Computed values

r²SCAN run on La2NiP2 (I4/mmm), -1.5% biaxial strain in the (100) plane finished: volume = 24.3 Å³/atom